Calculated properties

## Be3HgTe4 [P-43m], -3% biaxial strain in the (110) plane
DFT-r2SCAN results
remark: doubtful
direction-averaged optical dielectric constant: 8.310
static refractive index n(0) averaged over directions: 2.883

## SrCaLa2Pt [P4/mmm]
DFT-PBEsol results
single-crystal elastic constant C33: 58.54 GPa
single-crystal elastic constant C44: 13.49 GPa
orientationally averaged unscreened plasma frequency: 2.855 eV
in-plane Drude plasma frequency: 2.966 eV
c-axis Drude plasma frequency: 2.618 eV
⟨ρλ⟩ (orientational average): 21.41 10⁻¹⁶ Ω m²

## Cr2NiPtN [P4/mmm]
DFT-PBEsol results
D(E) averaged from about 0.4 eV below to about 0.4 eV above E_F: 1.101 states/eV per atom
spin polarisation in the vicinity of the Fermi level: 23.91 %
highest Γ-point phonon frequency of the simulation cell: 719.6 cm^-1
maximum site-projected spin moment: 1.180 μB

## Ga2PSb [I-42d]
DFT (LDA) results
remark: doubtful: it includes the strain energy of another functional's geometry
formation energy from the elements: -0.23 eV per atom

## wurtzite MgTe
mTASK results
calculated direct band gap: 5.389 eV
experimental value: band gap 3.49 eV (β, wurtzite, direct)

## Hf2MoTiN2 [Amm2]
DFT-HSE06 results
remark: doubtful: it includes the strain energy of another functional's geometry
formation energy from the elements: -1.09 eV per atom

## ZrNi4Ga [F-43m]
DFT-PBEsol results
formation energy from the elements: -0.46 eV per atom

## Ba2CdAs2 [Cmc21]
DFT-r2SCAN results
highest Γ-point phonon frequency of the simulation cell: 161.8 cm^-1

## V2CAl [R-3m]
DFT-HSE06 results
remark: without LO-TO splitting
highest phonon wavenumber at q = 0 (without LO–TO splitting): 732 cm^-1

## Ba2PbSiSe6 [C2]
DFT-PBEsol results
remark: doubtful: the gap is so narrow that the bands may be inverted
hole eff. mass (directional harmonic avg.): 0.857 mₑ

## SrCa3Te3S [Amm2]
PET-MAD-S 1.6 (machine-learned potential) results
G_H: 27.04 GPa
E_Hill: 66.74 GPa
highest Γ-point phonon frequency of the simulation cell: 239.0 cm^-1
energy of mixing ΔE_mix (reference states: SrCa3S4 and SrCa3Te4, both in space group Cmmm): 39.44 meV/atom
Poisson's ratio from the Hill-averaged bulk and shear moduli: 0.234
polycrystalline longitudinal elastic wave velocity v_l: 4.337 km s⁻¹

## FeNi2Te4 [C2/m], biaxially strained by +1% in the (001) plane
BLYP results
D(E) averaged from about 0.2 eV below to about 0.2 eV above E_F: 0.853 states/eV per atom

## Lu3Si2N3O4 [I-4m2]
MACE-MPA-0 (machine-learned potential) results
remark: without LO-TO splitting
highest phonon wavenumber at q = 0 (without LO–TO splitting): 976 cm^-1

## Sr4S2BrCl3 [Cm]
DFT-r2SCAN results
hole eff. mass (directional harmonic avg.): 1.314 mₑ

## BaAuGe [P-6m2]
DFT-r2SCAN results
electronic mean free path at T = 300 K: 2.724 nm

## ZrCr2Mn [F-43m]
RPA@r2SCAN results
formation energy from the elements: 0.12 eV per atom